First-principles data

HSE06 hybrid DFT gives interstitial H in amorphous In-Mg oxide (In:Mg = 5:1) (145-atom sample no. 2) (remark: a learned potential made the glass; not checked against measurements; the RPA puts such levels lower in energy) an E_CBM − ε(+1/-1) for the lowest-energy site at each q (hydride only at q = -1) of -1.24 eV and a (+1/-1) charge transition level below the conduction band minimum, between the most stable site of each charge state of -0.80 eV.
HISS predicts that F on O's site in amorphous In-Zn oxide (In:Zn = 1:1) (at an O site originally bonded to Zn at 1.87 Å, Zn at 1.95 Å, In at 2.03 Å) (remark: a learned potential made the glass; not checked against measurements; one site in one model; one of its charges may have a lower form) has a (+1/−1) CTL below the CBM of -0.22 eV.
HSE06 hybrid DFT predicts that a B dopant on a Sb site in orthorhombic Sb2Se3 (at the 4c position, 6 × Se at ⟨d⟩ = 2.95 Å) (remark: a charge may not be stable; a lower state may be missing) has a (0/−2) CTL below the CBM of 0.12 eV.
HISS predicts that one N atom replacing one O atom in amorphous Ga-Zn oxide (Ga:Zn atomic ratio 2:1) (O site coordinated by two Ga (1.94, 2.13 Å) and two Zn (1.97, 1.98 Å) in the pristine host) (remark: a learned potential made the glass; not checked against measurements, and a related check on crystals missed; a single hole may be bound too weakly; one site in one model; includes a lasting rearrangement of the glass) has a (+1/0) CTL below the CBM of 1.80 eV and a (+1/0) CTL above the VBM of 2.21 eV.
DD-PBE0 gives V_O defect in amorphous In-Ga-Zn oxide, In/Ga/Zn = 4/1/1 (sample #3, 174 atoms) (remark: a learned potential made the glass; not checked against measurements) a (+2/0) charge transition level below the conduction band minimum, between the most stable site of each charge state of -0.04 eV.
HSE06 (relaxed in HSE06) predicts that oxygen vacancy (V_O) in amorphous InGaZnO4 quenched at 3 K/ps (mean value over the sites) (remark: a learned potential made the glass; not checked against measurements; the RPA puts such levels lower in energy; leaves out sites that trap nothing, so probably too deep for the whole film; some of its traps are shallow in r2SCAN, and may ionise in a larger cell) has a (+2/0) CTL below the CBM of -0.15 eV and an EC − ε(+2/0) after any downhill hop in each charge state of -0.23 eV.
DD-PBE0 gives interstitial O in amorphous In2O3 (at a site where it rests at charge 0 as a peroxide ion, with O bonded to In at 2.12 Å, In at 2.20 Å, and O bonded to In at 2.17 Å, In at 2.21 Å) (remark: a learned potential made the glass; not checked against measurements, and a related check on crystals missed; a single hole may be bound too weakly; one site in one model; includes a lasting rearrangement of the glass) a (0/−1) CTL below the CBM of 0.57 eV, a (−1/−2) CTL below the CBM of 1.35 eV, a (0/−1) CTL above the VBM of 2.10 eV and a (−1/−2) CTL above the VBM of 1.32 eV.
DD-PBE0 gives oxygen interstitial (O_i) in a-In-Ga-Zn-O with In:Ga:Zn = 2:1:2 (site that relaxes to a peroxide ion in charge state 0, with one O bonded to Ga at 2.12 Å and In at 2.23 Å and the second O to Ga at 1.94 Å and Zn at 1.97 Å) (remark: a learned potential made the glass; not checked against measurements, and a related check on crystals missed; a single hole may be bound too weakly; one site in one model; includes a lasting rearrangement of the glass) a (0/−1) CTL below the CBM of 0.89 eV, a (−1/−2) CTL below the CBM of 1.75 eV, a (0/−1) CTL above the VBM of 2.32 eV and a (−1/−2) CTL above the VBM of 1.46 eV.
DD-RSH-CAM gives a Br dopant on a Ge site in tetragonal GeSi3 (P-4m2) (ordered alloy) (remark: this method missed its lab check) a (+1/0) CTL below the CBM of 0.14 eV.
HSE06 hybrid DFT predicts that an O vacancy in amorphous In-Ga-Sn-Zn oxide (In:Ga:Sn:Zn = 2:1:1:2) (3-site average, local environment of the O site: 2 In, 1 Ga, 1 Zn) (remark: a learned potential made the glass; not checked against measurements; the RPA puts such levels lower in energy; some of its traps are shallow in r2SCAN, and may ionise in a larger cell) has a (+2/0) CTL below the CBM of -0.40 eV, an EC − ε(+2/0) after any downhill hop in each charge state of -0.72 eV and an ε(+2/0) below the CBM, with both charge states at the same site of -0.37 eV.
DD-PBE0 gives oxygen interstitial (O_i) in a-In-Ga-Zn-O with In:Ga:Zn = 3:1:1 (at a site where it rests at charge 0 as a peroxide ion, with O bonded to Zn at 2.00 Å, In at 2.19 Å, In at 2.21 Å, and O bonded to In at 2.33 Å, In at 2.42 Å, Zn at 2.50 Å, In at 2.55 Å) (remark: a learned potential made the glass; not checked against measurements, and a related check on crystals missed; a single hole may be bound too weakly; one site in one model; includes a lasting rearrangement of the glass) a (−1/−2) CTL below the CBM of 1.20 eV and a (−1/−2) CTL above the VBM of 1.70 eV.
r²SCAN+rVV10 predicts that Hf_B defect in a freestanding h-BN monolayer (remark: depends on the cell's size; the electrons may not be bound; the conduction band edge is a weakly bound state; such values missed their lab check) has a (0/−1) CTL below the CBM of 0.08 eV.
r2SCAN meta-GGA gives a single O2 molecule in an interstitial position in amorphous 1:5 In-Ga oxide (next to a void, where at charge 0 it settles as molecular O2 in the triplet state, both O atoms lacking bonds to metal cations) (remark: a learned potential made the glass; not checked against measurements, and a related check on crystals missed; one site in one model) a (0/−2) CTL below the CBM of 0.80 eV, a (0/−1) CTL below the CBM of 1.10 eV and a (−1/−2) CTL below the CBM of 0.51 eV.
r2SCAN meta-GGA predicts that interstitial O in amorphous In-Ga-Zn oxide (In:Ga:Zn = 1:1:4) (at a site where it rests at charge 0 as a peroxide ion, with O bonded to Zn at 2.00 Å, In at 2.20 Å, and O bonded to Zn at 1.97 Å, Zn at 1.99 Å) (remark: a learned potential made the glass; not checked against measurements, and a related check on crystals missed; the RPA puts such levels lower in energy; one site in one model; includes a lasting rearrangement of the glass) has a (0/−2) CTL below the CBM of 0.80 eV.
HSE06 hybrid DFT predicts that hydrogen interstitial (H_i) in a-In-Ga-Sn-O with In:Ga:Sn = 4:1:1 (mean value over samples) (remark: a learned potential made the glass; not checked against measurements; the RPA puts such levels lower in energy; some of its traps are shallow in r2SCAN, and may ionise in a larger cell) has a (+1/-1) charge transition level below the conduction band minimum, between the most stable site of each charge state of -0.83 eV.
HSE06 hybrid DFT gives amorphous indium tungsten oxide (In:W = 14:1 in atomic ratio) with interstitial hydrogen (sample #2, 156 atoms) (remark: a learned potential made the glass; not checked against measurements; the RPA puts such levels lower in energy) an E_CBM − ε(+1/-1) for the lowest-energy site at each q (hydride only at q = -1) of -0.88 eV and a (+1/-1) charge transition level below the conduction band minimum, between the most stable site of each charge state of -0.63 eV.
HSE06 hybrid DFT predicts that interstitial H in amorphous In-W oxide (In:W = 5:1) (165-atom sample no. 6) (remark: a learned potential made the glass; not checked against measurements; the RPA puts such levels lower in energy) has an E_CBM − ε(+1/-1) for the lowest-energy site at each q (hydride only at q = -1) of -0.73 eV and a (+1/-1) charge transition level below the conduction band minimum, between the most stable site of each charge state of -0.39 eV.